Calculated properties

Crystal & Method & Remark & Bond dissociation energy at 0 K [eV] \\
\hline
vapor-phase elimination of atomic Cl from CoCl$_2$(C$_2$H$_4$) to give CoCl(C$_2$H$_4$) & B2GP-PLYP-D3(BJ)//ωB97X-D3(BJ) & not checked against measurements; spin-contaminated & 3.00 \\